DFT results

KScCrBr6 (C2/c) by r²SCAN+U+rVV10 => nearest neighbours (Cr–Br) 2.56 Å, nearest neighbours (Sc–Br) 2.58 Å, nearest neighbours (K–Br) 3.20 Å
Ti2Ni2GaBi (I-42d) by r²SCAN shifted to the HSE06 gap => calculated onset above band gap 0.45 eV, onset of direct absorption at 10 per μm 1.38 eV, direct absorption at 589 nm 62 per μm, efficiency of an ideal solar cell 0.5 μm thick by direct absorption 13.5 %
Pb₂BiFeO₆ (No. 12) by r²SCAN+U => hole mass (along b) 1.8 m_e, hole mass (at 2° from the normal to the ab plane) 2.0 m_e, hole mass (at 2° from a) 3.0 m_e
AuScO₂ (No. 194) by r2SCAN => quadrupole coupling size (O) 4.69 MHz, highest NQR line (O) 1.41 MHz
MgCoBr₄ (No. 12) by r²SCAN+U+rVV10 => electrons per atom (filled shells, Co 3d) 7.3, band centre from the valence band top (filled shells, Co 3d) -3.36 eV, electrons per atom (filled shells, Br 4p) 5.6, band centre from the valence band top (filled shells, Br 4p) -1.91 eV
SbSe₂ (No. 164) by r²SCAN+rVV10 => nearest neighbours (Sb–Se) 2.78 Å
C-type CrP₃O₉ (No. 9) by r²SCAN+U shifted to the HSE06 gap => refractive index at long wavelengths 1.65, electronic permittivity 2.71, refractive index at 589 nm 1.66, birefringence at long wavelengths 0.026, birefringence at 589 nm 0.029, Abbe number 59
C₈H₁₂N₆O₆ (No. 14) by r²SCAN + spin-orbit coupling => valence spin splitting 0.00 meV, valence spin splitting coefficient α 0.00 eV Å, conduction spin splitting 0.00 meV, conduction spin splitting coefficient α 0.00 eV Å
V2FeNi (P4/mmm) by r2SCAN => field gradient Vzz (V) -0.53 ×10²¹ V/m², field gradient's asymmetry (V) 0.57, quadrupole coupling size (V) 0.672 MHz, highest NQR line (V) 0.139 MHz, field gradient Vzz (Fe) -0.89 ×10²¹ V/m², field gradient's asymmetry (Fe) 0.00
Ca₂GeSe₃ (No. 71) by r²SCAN+rVV10 => mean Bader basin volume (Ca) 13.6 Å³, mean Bader basin volume (Ge) 18.9 Å³, mean Bader basin volume (Se) 34.1 Å³
Nb3Mo2Ru (P4/mmm) by r2SCAN => resistivity times mean free path along worst axis 11.4 ×10⁻¹⁶ Ω m²
Na₂BiCrF₈ (No. 65) by r²SCAN+U => nearest neighbours (Cr–F) 1.88 Å, nearest neighbours (Bi–F) 2.20 Å, nearest neighbours (Na–F) 2.27 Å